{"compound": "CaScCu2Si2", "space_group": "P-3m1", "method": "r2SCAN", "atomic volume [Å³ per atom]": 17.6}
{"compound": "monoclinic CsMgPS4", "space_group": "P21/m", "method": "r2SCAN+rVV10", "energy above the convex hull [meV per atom]": 18, "E_coh per atom [eV atom⁻¹]": 3.71, "ρ [g/cm3]": 3.00}
{"compound": "orthorhombic NiPdTa", "space_group": "Cmcm", "method": "r2SCAN", "NN Ta–Ni separation [Å]": 2.55, "NN Ni–Pd separation [Å]": 2.69}
{"compound": "tetragonal GaMgSn2", "space_group": "P4/mmm", "method": "r2SCAN", "Fermi-level density of states [per eV per atom]": 0.44}